Relaxed structures from a DFT study of gaseous ScCl3(thf); name: trichloro(tetrahydrofuran)scandium

They can include metastable forms and fragments. An ion may have rearranged or come apart. Learned potentials proposed many of the starting structures.

The neutral form of ScCl3(thf) (4 C, 3 Cl, 8 H, 1 O and 1 Sc atoms, singlet), relaxed in ωB97X-D3(BJ):
17
pbc="F F F"
Sc 0.916 -2.135 -1.017
Cl 0.033 -2.33 -3.129
Cl -0.359 -3.014 0.697
Cl 3.191 -2.247 -0.719
C -1.116 1.42 0.211
C -0.275 0.908 1.384
C 0.977 0.406 0.688
O 0.491 -0.12 -0.587
C -0.86 0.374 -0.866
H -2.186 1.502 0.448
H -0.761 2.409 -0.119
H -0.05 1.684 2.129
H -0.783 0.072 1.89
H 1.496 -0.408 1.215
H 1.697 1.206 0.459
H -0.862 0.754 -1.896
H -1.55 -0.481 -0.789

The cation of ScCl3(thf) (4 C, 3 Cl, 8 H, 1 O and 1 Sc atoms, charge +1, doublet), relaxed in ωB97X-D3(BJ):
17
pbc="F F F"
Sc 1.117 -2.043 -1.064
Cl 0.439 -2.137 -3.348
Cl -0.561 -3.686 -1.476
Cl 3.175 -2.376 -0.269
C -1.103 1.455 0.172
C -0.151 1.347 1.367
C 0.974 0.476 0.835
O 0.297 -0.424 -0.141
C -1.089 0.048 -0.397
H -2.119 1.76 0.459
H -0.726 2.175 -0.57
H 0.227 2.322 1.703
H -0.646 0.86 2.221
H 1.463 -0.164 1.581
H 1.728 1.042 0.269
H -1.262 -0.018 -1.48
H -1.763 -0.638 0.137

The anion of ScCl3(thf) (4 C, 3 Cl, 8 H, 1 O and 1 Sc atoms, charge -1, doublet), relaxed in ωB97X-D3(BJ):
17
pbc="F F F"
Sc 1.127 -2.206 -1.037
Cl 0.345 -1.688 -3.31
Cl -0.173 -2.681 1.016
Cl 3.223 -3.415 -1.004
C -1.231 1.37 0.202
C -0.342 0.981 1.387
C 0.937 0.535 0.687
O 0.514 -0.02 -0.571
C -0.87 0.303 -0.827
H -2.305 1.365 0.443
H -0.966 2.375 -0.169
H -0.167 1.804 2.098
H -0.776 0.125 1.926
H 1.487 -0.24 1.241
H 1.615 1.383 0.478
H -0.949 0.621 -1.875
H -1.469 -0.611 -0.684

The neutral form of ScCl2(thf) (4 C, 2 Cl, 8 H, 1 O and 1 Sc atoms, doublet), relaxed in ωB97X-D3(BJ):
16
pbc="F F F"
Sc -2.698 -0.965 0.012
Cl -2.539 -3.194 0.752
Cl -4.005 0.835 -0.752
C 1.219 1.059 -0.498
C 1.618 -0.046 0.484
C 0.488 -1.053 0.321
O -0.681 -0.239 0.003
C -0.29 1.131 -0.314
H 1.467 0.767 -1.531
H 1.704 2.023 -0.29
H 1.641 0.343 1.515
H 2.598 -0.491 0.264
H 0.256 -1.64 1.22
H 0.656 -1.74 -0.523
H -0.855 1.443 -1.202
H -0.579 1.768 0.537

The cation of ScCl2(thf) (4 C, 2 Cl, 8 H, 1 O and 1 Sc atoms, charge +1, singlet), relaxed in ωB97X-D3(BJ):
16
pbc="F F F"
Sc -2.698 0.239 -0.563
Cl -3.759 1.258 1.113
Cl -3.389 -1.571 -1.666
C 1.612 -0.398 -0.407
C 1.325 0.199 0.974
C 0.057 0.997 0.738
O -0.682 0.193 -0.276
C 0.236 -0.806 -0.9
H 2.292 -1.261 -0.368
H 2.056 0.355 -1.076
H 1.152 -0.592 1.72
H 2.139 0.841 1.34
H -0.602 1.103 1.611
H 0.249 1.98 0.284
H -0.082 -1.793 -0.535
H 0.094 -0.743 -1.987

The anion of ScCl2(thf) (4 C, 2 Cl, 8 H, 1 O and 1 Sc atoms, charge -1, triplet), relaxed in ωB97X-D3(BJ):
16
pbc="F F F"
Sc -2.552 -0.863 0.835
Cl -2.456 -3.235 0.241
Cl -1.274 0.075 2.714
C 0.662 1.389 -0.076
C 1.369 0.074 0.323
C 0.458 -1.03 -0.244
O -0.781 -0.384 -0.574
C -0.444 0.929 -1.026
H 1.338 2.116 -0.553
H 0.211 1.854 0.812
H 1.438 -0.008 1.416
H 2.384 0 -0.1
H 0.227 -1.837 0.463
H 0.872 -1.475 -1.167
H -0.089 0.865 -2.074
H -1.363 1.531 -0.992
